{"compound": "MoCo5Si4", "space_group": "P4/mmm", "method": "PBEsol+SOC", "total magnetic moment per atom [μB/atom]": 0.22}
{"compound": "hexaiodobenzene (C6I6)", "method": "GW (G₀W₀@r2SCAN)", "computed E_g (direct) [eV]": 3.109}
{"compound": "GdSn3", "space_group": "P4/mmm", "system": "-1.5% strain along the [110] axis, no transverse cell relaxation", "method": "MS0", "near-Fermi-level density of states (DOS, window half-width ≈ 0.4 eV) [states/eV per atom]": 0.497, "maximum site-projected spin moment [μB]": 6.919}
{"compound": "TiMo2SSe5", "space_group": "P3m1", "method": "SCAN+rVV10", "remark": "doubtful: it includes the strain energy of another functional's geometry", "formation energy [eV/atom]": -0.73}